Calculated properties

| Crystal | System | Functional | Zero-point vibrational energy [eV] |
|---|---|---|---|
| gaseous SnMe(NMe2)2 | name: bis(dimethylamido)(methyl)tin | ωB97X-D3(BJ) | 5.438 |